DFT results

We ran DFT-r2SCAN on a neutral As vacancy (next to 3 Al and 1 In) in InAl5N4As2 (R3) (48-atom cell) and found that its average outward movement of the atoms coordinating the defect site is -0.196 Å and its displacement d_max of the most displaced host atom is 0.319 Å.
When the neutral molybdenum vacancy (VMo) (next to 7 Ge and 2 Si) in TaMo3Si2Ge6 (Pm, No. 6) (24-atom supercell) is calculated with DFT-r2SCAN, the average outward movement of the atoms coordinating the defect site is -0.015 Å and the displacement d_max of the most displaced host atom is 0.254 Å.